DFT results

Q: What does r2SCAN+SOC give for PdLi$_2$Au$_4$ in Immm (remark: doubtful: it includes the strain energy of another functional's geometry)?
A: The energy relative to the composition-weighted average of Au$_4$Li$_3$ and Au$_4$Pd$_3$ in their Immm forms is -20.91 meV per atom.